1. intermetallic TaIrAuNi (I-4m2): optB86b-vdW density of states within about 0.2 eV of the Fermi level 0.450 states/eV per atom, mean Fermi velocity 4.479 10⁵ m/s
2. BaLiIn3 (I-4m2), on the lattice of BaZnIn3: OFR2 density of states within about 0.2 eV of the Fermi level 0.429 states/eV per atom
3. Sb3AlN3P (P3m1), on the lattice of In3AlN3P: r²SCAN density of states within about 0.2 eV of the Fermi level 0.333 states/eV per atom
4. SrTi2Pt2 (I4/mmm), on the lattice of SrZr2Pt2: vdW-DF-C09 density of states within about 0.2 eV of the Fermi level 0.793 states/eV per atom
5. RuPt2 (P-3m1): LAK density of states within about 0.2 eV of the Fermi level 1.314 states/eV per atom, mean Fermi velocity 3.963 10⁵ m/s
6. B19 WIr (Pmma), -1.5% biaxial strain in the (010) plane: GGA-PBEsol density of states within about 0.2 eV of the Fermi level 0.589 states/eV per atom, mean Fermi velocity 5.970 10⁵ m/s, energy relative to the unstrained cell 16.52 meV/atom, mean in-plane stress, positive in tension -12.41 GPa
7. lanthanum cobalt phosphide LaCoP (I41md), under biaxial strain of -1.6% in the (001) plane: DFT-LDA density of states within about 0.2 eV of the Fermi level 0.950 states/eV per atom, energy relative to the unstrained cell 5.613 meV/atom, mean in-plane stress, positive in tension -3.294 GPa
8. titanium indium nitride Ti2InN (R-3m), with the lattice vectors of Hf2InN: r²SCAN density of states within about 0.2 eV of the Fermi level 0.638 states/eV per atom, mean Fermi velocity 2.838 10⁵ m/s
9. B2 RhIn: DFT-LDA density of states within about 0.2 eV of the Fermi level 0.616 states/eV per atom, mean Fermi velocity 4.013 10⁵ m/s
10. intermetallic Pt4AuCuSn2 (Amm2), with the lattice vectors of Ni4AuCuSn2: HSE density of states within about 0.2 eV of the Fermi level 0.269 states/eV per atom
11. Fe3Ir4Ga (P4/mmm): r²SCAN density of states within about 0.2 eV of the Fermi level 0.488 states/eV per atom, spin polarisation near the Fermi level -69.24 %, largest spin moment on one atom 3.416 μB
12. In3NSb2 (I-4m2): DFT-LDA density of states within about 0.2 eV of the Fermi level 0.305 states/eV per atom
13. lithium magnesium platinum antimonide LiMgPtSb (F-43m): r²SCAN density of states within about 0.2 eV of the Fermi level 0.086 states/eV per atom
14. intermetallic ZnIn2 (I4/mcm): r²SCAN density of states within about 0.2 eV of the Fermi level 0.353 states/eV per atom
15. Au2SnCuIn2 (C2): AM05 density of states within about 0.2 eV of the Fermi level 0.350 states/eV per atom
16. intermetallic Sc4AuZn3 (P4/mmm): BEEF-vdW density of states within about 0.2 eV of the Fermi level 0.801 states/eV per atom